Simulation summary

compound, symmetry, system, functional, remark, result
monoclinic Ga2STe, "C2/m, #12", -, LDA (VWN), -, direction-averaged hole mass m_h (harmonic mean) 0.273 mₑ
orthorhombic lead(II) oxide, "Pnma, #62", "free-standing 2D crystal, N = 4 layers", r²SCAN+rVV10, -, direction-averaged hole mass m_h (harmonic mean) 2.308 mₑ
trigonal scandium(III) sulfide, "P-3m1, #164", "free-standing 2D crystal, 1L nanosheet", r²SCAN+D3(BJ), doubtful, direction-averaged hole mass m_h (harmonic mean) 0.373 mₑ
orthorhombic Cs2PdSeTe, "Pmc21, #26", -, vdW-DF3-opt1, -, direction-averaged hole mass m_h (harmonic mean) 1.684 mₑ
triclinic AlPSe2Te2, "P1, #1", -, HSE, doubtful, direction-averaged hole mass m_h (harmonic mean) 0.795 mₑ
monoclinic Al2As5B2Ga2P, "C2, #5", -, vdW-DF2, -, direction-averaged hole mass m_h (harmonic mean) 0.199 mₑ
tetragonal Hf2O8SnZr, "P-42m, #111", -, GGA-PBEsol, doubtful, direction-averaged hole mass m_h (harmonic mean) 1.680 mₑ
monoclinic Li2S2SiTe2Zn, "C2, #5", -, HSE, -, direction-averaged hole mass m_h (harmonic mean) 1.251 mₑ
Sr2AlGeAs, P21/m, -, r²SCAN, -, direction-averaged hole mass m_h (harmonic mean) 0.209 mₑ; arithmetic mean of the Voigt and Reuss shear moduli 19.96 GPa; Young's modulus (Voigt–Reuss–Hill average) 50.62 GPa; isotropic Poisson ratio (VRH) 0.268; longitudinal wave speed c_L in a polycrystal 4.021 km/s; polycrystalline shear wave velocity 2.264 km/s
rhombohedral AsB5P2Sb2, "R3m, #160", -, BLYP+D3(BJ), -, direction-averaged hole mass m_h (harmonic mean) 0.263 mₑ
Cd2BiSbAs2O10, P1, -, GGA-PBEsol, -, direction-averaged hole mass m_h (harmonic mean) 1.775 mₑ; median of the energy distribution of optical transitions 6.777 eV; mixing energy relative to CdBiAsO5 and CdSbAsO5 in the P-1 structure -1.931 meV/atom
tetragonal Cd2CuGaTe4, "I-42m, #121", -, GGA-PBEsol, -, direction-averaged hole mass m_h (harmonic mean) 0.095 mₑ
tetragonal Ga2GeSe, "I-42d, #122", -, mBEEF, -, direction-averaged hole mass m_h (harmonic mean) 0.158 mₑ
KAgReBr6, P312, -, GGA-PBEsol, doubtful, direction-averaged hole mass m_h (harmonic mean) 2.447 mₑ
orthorhombic GaH2K, "Cmcm, #63", -, GGA-PBEsol, doubtful, direction-averaged hole mass m_h (harmonic mean) 0.291 mₑ
Ti3Pt2NiSi3, P3m1, -, r²SCAN, -, direction-averaged hole mass m_h (harmonic mean) 2.003 mₑ
monoclinic AuInTe2, "P21, #4", -, r²SCAN, -, direction-averaged hole mass m_h (harmonic mean) 0.405 mₑ
monoclinic AlGa4InS5Se, "Cm, #8", -, rMS-RPBEl, -, direction-averaged hole mass m_h (harmonic mean) 0.561 mₑ
Cd3Zn2SSe4, R3m, -, r²SCAN+D4, -, direction-averaged hole mass m_h (harmonic mean) 0.345 mₑ
monoclinic GePb3Se4, "Pm, #6", -, r²SCAN+rVV10, -, direction-averaged hole mass m_h (harmonic mean) 0.391 mₑ; arithmetic mean of the Voigt and Reuss shear moduli 12.72 GPa; Young's modulus (Voigt–Reuss–Hill average) 32.62 GPa; highest Γ-point phonon frequency of the simulation cell 216.7 cm-1; mixing energy relative to GeSe and PbSe in the R-3m structure 23.33 meV/atom; isotropic Poisson ratio (VRH) 0.283
monoclinic Cd3Ge2HgTe8, "C2, #5", -, AM05, doubtful, direction-averaged hole mass m_h (harmonic mean) 0.306 mₑ
rhombohedral F3Li2MoNaO3, "R3, #146", -, r²SCAN, doubtful, direction-averaged hole mass m_h (harmonic mean) 4.235 mₑ
monoclinic Mg3S2Se, "Cm, #8", -, HSEsol, -, direction-averaged hole mass m_h (harmonic mean) 0.655 mₑ
trigonal F6LiPdRb, "P312, #149", -, r²SCAN+D3(BJ)-ATM, doubtful, direction-averaged hole mass m_h (harmonic mean) 6.635 mₑ